Simulation summary

At the r2SCAN on HSE06 geometries level, Y<sub>Sn</sub> in rutile SnO<sub>2</sub> (charge 0, spin 1/2, about Cs symmetry, nucleus: O with 3 Sn at 2.06 to 2.10 Å, 2.84 Å from the atom with the most spin, mean of 2 alike) shows a ¹⁷O NQCC of 5.72 MHz and a spin density integrated over the atom's Voronoi cell of 0.040 electrons.
According to r2SCAN on HSE06 geometries, La on Al's site next to Mg on Al's site in α-Al2O3 (space group R-3c) (charge 0, spin 1/2, about C1 symmetry, nucleus: O with 2 Al at 1.87 to 1.92 Å, 1 Mg at 2.00 Å, 1 O at 2.12 Å and 1 La at 2.18 Å, 2.12 Å from the atom with the most spin) has a ¹⁷O NQCC of -6.02 MHz and a spin density integrated over the atom's Voronoi cell of 0.383 electrons.
According to r2SCAN on HSE06 geometries, N<sub>O</sub>–S<sub>O</sub> in wurtzite ZnO (charge 0, spin 1/2, about Cs symmetry, nucleus: O with 4 Zn at 1.97 to 1.99 Å, 3.13 Å from the atom with the most spin, mean of 2 alike) has a ¹⁷O NQCC of -0.22 MHz and a spin density integrated over the atom's Voronoi cell of 0.031 electrons.
At the r2SCAN on HSE06 geometries level, N<sub>O</sub> in zircon-type ZrSiO<sub>4</sub> (charge +3, spin 1, about C1 symmetry, nucleus: O with 1 Si at 1.63 Å and 2 Zr at 2.17 to 2.23 Å, 2.95 Å from the atom with the most spin) (remark: this charge is never the stable one; a lower, rearranged state exists) shows a ¹⁷O NQCC of -2.29 MHz and a spin density integrated over the atom's Voronoi cell of 0.016 electrons.
At the r2SCAN on HSE06 geometries level, Te on O's site in monoclinic HfO2 (space group P21/c) (charge +1, spin 1/2, on the O site with 3 Hf at a mean 2.08 Å, about C1 symmetry, nucleus: O with 3 Hf at 2.04 to 2.29 Å, 2.63 Å from the atom with the most spin) (remark: this charge is never the stable one) shows a ¹⁷O NQCC of -0.55 MHz and a spin density integrated over the atom's Voronoi cell of 0.105 electrons.
According to r2SCAN on HSE06 geometries, Zr<sub>Mg</sub> in rock-salt MgO (charge +1, spin 1/2, about D4h symmetry, nucleus: O with 6 Mg at 2.07 to 2.11 Å, 4.71 Å from the atom with the most spin, mean of 8 alike) has a ¹⁷O NQCC of 0.16 MHz and a spin density integrated over the atom's Voronoi cell of 0.001 electrons.
At the r2SCAN on HSE06 geometries level, Mo<sub>In</sub>–Si<sub>In</sub> in bixbyite In<sub>2</sub>O<sub>3</sub> (charge +2, spin 1, on the In site with 6 O at a mean 2.19 Å and the In site with 6 O at a mean 2.19 Å, about C1 symmetry, nucleus: O with 1 Mo at 1.92 Å and 2 In at 2.14 to 2.17 Å, 1.92 Å from the atom with the most spin) shows a ¹⁷O NQCC of 4.59 MHz and a spin density integrated over the atom's Voronoi cell of 0.059 electrons.
According to r2SCAN on HSE06 geometries, Co on Ge's site in rutile GeO2 (space group P42/mnm) (charge -2, spin 3/2, about D2h symmetry, nucleus: O with 2 Ge at 1.81 Å and 1 Co at 2.01 Å, 2.01 Å from the atom with the most spin, mean of 2 alike) has a ¹⁷O NQCC of 6.62 MHz and a spin density integrated over the atom's Voronoi cell of 0.048 electrons.
At the r2SCAN on HSE06 geometries level, Si on Zr's site next to a vacancy of O in monoclinic ZrO2 (space group P21/c) (charge +1, spin 1/2, on the O site with 3 Zr at a mean 2.09 Å, about C1 symmetry, nucleus: O with 4 Zr at 2.12 to 2.34 Å, 2.12 Å from the atom with the most spin) (remark: this charge is never the stable one) shows a ¹⁷O NQCC of -0.71 MHz and a spin density integrated over the atom's Voronoi cell of 0.013 electrons.
According to r2SCAN on HSE06 geometries, N<sub>O</sub>–Ti<sub>Hf</sub> in zircon-type HfSiO<sub>4</sub> (charge 0, spin 1/2, about Cs symmetry, nucleus: O with 1 Si at 1.64 Å, 1 Ti at 2.02 Å and 1 Hf at 2.30 Å, 2.91 Å from the atom with the most spin, mean of 2 alike) has a ¹⁷O NQCC of -3.18 MHz and a spin density integrated over the atom's Voronoi cell of 0.017 electrons.
At the r2SCAN on HSE06 geometries level, Al<sub>Y</sub>–Ge<sub>Y</sub> in bixbyite Y<sub>2</sub>O<sub>3</sub> (charge 0, spin 1/2, on the Y site with 6 O at a mean 2.28 Å and the Y site with 6 O at a mean 2.28 Å, about C1 symmetry, nucleus: O with 1 Ge at 1.86 Å and 3 Y at 2.36 to 2.47 Å, 1.86 Å from the atom with the most spin) (remark: this charge is never the stable one) shows a ¹⁷O NQCC of -4.83 MHz and a spin density integrated over the atom's Voronoi cell of 0.061 electrons.
At the r2SCAN on HSE06 geometries level, Mn<sub>Ti</sub> in antiferrodistortive TiSrO<sub>3</sub> (charge 0, spin 3/2, about C1 symmetry, nucleus: O with 1 Ti at 1.92 Å, 1 Mn at 1.95 Å and 2 Sr at 2.66 to 2.69 Å, 1.95 Å from the atom with the most spin) (remark: some of the distortion may be the host's own; its structure isn't quite that of the measured centre) shows a ¹⁷O NQCC of -3.49 MHz and a spin density integrated over the atom's Voronoi cell of 0.018 electrons.